Calculated properties

Within an optimally tuned hybrid (PBE-based), Cd3BeTe4 (I-42m) is found to have a short-range HFX fraction α$_{SR}$ (tuned) of 34.5 % and a ⟨r²⟩ − ⟨r⟩² of the Wannier function used for tuning of 3.38 Å².
Within an optimally tuned hybrid (PBE-based), AsSe$_2$ (No. 5) is found to have a short-range HFX fraction α$_{SR}$ (tuned) of 25.8 % and a ⟨r²⟩ − ⟨r⟩² of the Wannier function used for tuning of 2.49 Å².
Within an optimally tuned hybrid (PBE-based), AlNbCl$_8$ (No. 63) is found to have a short-range HFX fraction α$_{SR}$ (tuned) of 51.6 % and a ⟨r²⟩ − ⟨r⟩² of the Wannier function used for tuning of 1.31 Å².
Within an optimally tuned hybrid (PBE-based), AgCdVO4 (Pnma) is found to have a short-range HFX fraction α$_{SR}$ (tuned) of 40.6 % and a ⟨r²⟩ − ⟨r⟩² of the Wannier function used for tuning of 0.76 Å².
BaGe$_7$N$_{10}$ (No. 7) was studied in an optimally tuned hybrid (PBE-based), where its short-range HFX fraction α$_{SR}$ (tuned) equals 21.4 % and its ⟨r²⟩ − ⟨r⟩² of the Wannier function used for tuning equals 1.65 Å².
AgZn2InTe4 (I-4) was studied in an optimally tuned hybrid (PBE-based), where its short-range HFX fraction α$_{SR}$ (tuned) equals 32.2 % and its ⟨r²⟩ − ⟨r⟩² of the Wannier function used for tuning equals 3.41 Å².
Within an optimally tuned hybrid (PBE-based), PbCu$_2$O$_2$ (No. 15) is found to have a short-range HFX fraction α$_{SR}$ (tuned) of 26.5 % and a ⟨r²⟩ − ⟨r⟩² of the Wannier function used for tuning of 1.14 Å².
SbSiTe3 (R-3) was studied in an optimally tuned hybrid (PBE-based), where its short-range HFX fraction α$_{SR}$ (tuned) equals 21.6 % and its ⟨r²⟩ − ⟨r⟩² of the Wannier function used for tuning equals 4.97 Å².
Within an optimally tuned hybrid (PBE-based), γ-Sr$_2$GeSe$_4$ is found to have a short-range HFX fraction α$_{SR}$ (tuned) of 35.3 % and a ⟨r²⟩ − ⟨r⟩² of the Wannier function used for tuning of 2.37 Å².
orthorhombic Cs2AgNbSe4 (Fddd) was studied in an optimally tuned hybrid (PBE-based), where its short-range HFX fraction α$_{SR}$ (tuned) equals 29.8 % and its ⟨r²⟩ − ⟨r⟩² of the Wannier function used for tuning equals 2.88 Å².
PbAl$_2$O$_4$ (lead aluminate) (No. 40) was studied in an optimally tuned hybrid (PBE-based), where its short-range HFX fraction α$_{SR}$ (tuned) equals 31.3 % and its ⟨r²⟩ − ⟨r⟩² of the Wannier function used for tuning equals 1.38 Å².
Ga$_2$AlTe$_3$ (No. 12) was studied in an optimally tuned hybrid (PBE-based), where its short-range HFX fraction α$_{SR}$ (tuned) equals 29.2 % and its ⟨r²⟩ − ⟨r⟩² of the Wannier function used for tuning equals 3.44 Å².
triclinic bismuth tantalate was studied in an optimally tuned hybrid (PBE-based), where its short-range HFX fraction α$_{SR}$ (tuned) equals 22.6 % and its ⟨r²⟩ − ⟨r⟩² of the Wannier function used for tuning equals 1.16 Å².
Within an optimally tuned hybrid (PBE-based), Ga$_3$AlP$_4$ (No. 121) is found to have a short-range HFX fraction α$_{SR}$ (tuned) of 23.9 % and a ⟨r²⟩ − ⟨r⟩² of the Wannier function used for tuning of 3.33 Å².
Within an optimally tuned hybrid (PBE-based), NaCl-type strontia is found to have a short-range HFX fraction α$_{SR}$ (tuned) of 26.5 % and a ⟨r²⟩ − ⟨r⟩² of the Wannier function used for tuning of 1.36 Å².
Cu2MgGeSe4 (I-42m) was studied in an optimally tuned hybrid (PBE-based), where its short-range HFX fraction α$_{SR}$ (tuned) equals 26.8 % and its ⟨r²⟩ − ⟨r⟩² of the Wannier function used for tuning equals 0.71 Å².
Within an optimally tuned hybrid (PBE-based), Li$_2$InAlTe$_4$ (No. 5) is found to have a short-range HFX fraction α$_{SR}$ (tuned) of 35.8 % and a ⟨r²⟩ − ⟨r⟩² of the Wannier function used for tuning of 2.84 Å².
Ag$_2$SiP$_2$ (No. 122) was studied in an optimally tuned hybrid (PBE-based), where its short-range HFX fraction α$_{SR}$ (tuned) equals 19.5 % and its ⟨r²⟩ − ⟨r⟩² of the Wannier function used for tuning equals 3.28 Å².
Within an optimally tuned hybrid (PBE-based), BiCd$_2$AlO$_6$ (No. 14) is found to have a short-range HFX fraction α$_{SR}$ (tuned) of 21.9 % and a ⟨r²⟩ − ⟨r⟩² of the Wannier function used for tuning of 1.00 Å².
Bi4MgTe7 (P-3m1) was studied in an optimally tuned hybrid (PBE-based), where its short-range HFX fraction α$_{SR}$ (tuned) equals 21.1 % and its ⟨r²⟩ − ⟨r⟩² of the Wannier function used for tuning equals 6.25 Å².
Ag3InF6 (P21/c) was studied in an optimally tuned hybrid (PBE-based), where its short-range HFX fraction α$_{SR}$ (tuned) equals 45.3 % and its ⟨r²⟩ − ⟨r⟩² of the Wannier function used for tuning equals 2.36 Å².
SbS$_2$ (No. 12) was studied in an optimally tuned hybrid (PBE-based), where its short-range HFX fraction α$_{SR}$ (tuned) equals 20.9 % and its ⟨r²⟩ − ⟨r⟩² of the Wannier function used for tuning equals 3.34 Å².
Within an optimally tuned hybrid (PBE-based), AgBiF$_4$ (No. 123) is found to have a short-range HFX fraction α$_{SR}$ (tuned) of 47.6 % and a ⟨r²⟩ − ⟨r⟩² of the Wannier function used for tuning of 1.52 Å².
Rb$_2$TeCl$_4$ (No. 139) was studied in an optimally tuned hybrid (PBE-based), where its short-range HFX fraction α$_{SR}$ (tuned) equals 46.3 % and its ⟨r²⟩ − ⟨r⟩² of the Wannier function used for tuning equals 4.19 Å².